LaCaPS (space group R3m) by r²SCAN+rVV10 and r²SCAN (remark: signs depend on the cell's orientation) => piezoelectric stress coefficient e15 -0.10 C/m2, piezoelectric stress coefficient e22 0.08 C/m2, piezoelectric stress coefficient e31 0.08 C/m2, piezoelectric stress coefficient e33 -0.01 C/m2
TeSe₂ (space group P1) by r²SCAN+rVV10 and r²SCAN (remark: signs depend on the cell's orientation) => piezoelectric stress coefficient e31 -0.14 C/m2, piezoelectric stress coefficient e32 -0.19 C/m2, piezoelectric stress coefficient e33 -0.33 C/m2, piezoelectric stress coefficient e34 -0.09 C/m2, piezoelectric stress coefficient e35 -0.65 C/m2, piezoelectric stress coefficient e36 0.16 C/m2
Zn₂Si₂As₃P (space group C2) by r2SCAN meta-GGA (remark: signs depend on the cell's orientation) => piezoelectric stress coefficient e34 0.06 C/m2, piezoelectric stress coefficient e36 0.02 C/m2
Ag₂SrBaTe₂F₂ (space group P4mm) by r2SCAN meta-GGA (remark: signs depend on the cell's orientation) => piezoelectric stress coefficient e15 -0.09 C/m2, piezoelectric stress coefficient e31 -0.11 C/m2, piezoelectric stress coefficient e33 0.06 C/m2